Computed values

formula & symmetry & theory & result \\
\hline
orthorhombic Ba$_{2}$CaBi$_{2}$ & Cmc2$_{1}$, no. 36 & HSE06 hybrid DFT & calculated minimum direct band gap 1.45 eV; calculated electronic band gap E$_{g}$ with SOC included 0.95 eV; calculated direct band gap with SOC 1.06 eV \\
hexagonal CaYS$_{2}$ & P6$_{3}$/mmc, no. 194 & r2SCAN meta-GGA & average Bader volume of Ca 14.0 Å3; average Bader volume of Y 15.1 Å3; average Bader volume of S 29.6 Å3 \\
tetragonal RbCuCl$_{2}$F & I4/mcm, no. 140 & r2SCAN meta-GGA & total magnetic moment per atom 0.0 Bohr magnetons per atom \\
orthorhombic Fe$_{2}$RhPd$_{5}$ & Pbam, no. 55 & r2SCAN meta-GGA & principal EFG component V$_{zz}$ at the Fe site 1.26 ×10²¹ V/m²; asymmetry parameter of the electric field gradient at Fe 0.29; principal EFG component V$_{zz}$ at the Rh site -1.47 ×10²¹ V/m²; asymmetry parameter of the electric field gradient at Rh 0.30 \\